## hexagonal tungsten monocarbide (WC) in P6̄m2, no. 187, freestanding 1.28 nm (0001) film, 9 atomic layers, W-terminated on both sides, ordered N adlayer of 6.8 atoms/nm² on the top surface, T = 300 K, transport along [112̄0]
PBEsol on rescaled r2SCAN geometries results
remark: not checked against measurements
ballistic Landauer conductance per width: 8.13 G₀/nm
conductance per unit cross-section in the ballistic limit: 0.495 ×10¹⁵ S/m²
ballistic conductance per area normalized to the bulk value: 1.63
relative conductivity σ/σ_bulk (constant-τ approximation, same τ for both): 1.38
ballistic conductance ratio G/G_clean (same crystallographic direction): 1.16